With AM05, we obtain for a neutral In-on-Cr antisite in AuInCr4S8 in F-43m (28-atom cell) a calculated energy separation between the highest filled and lowest empty states of 0.000 eV.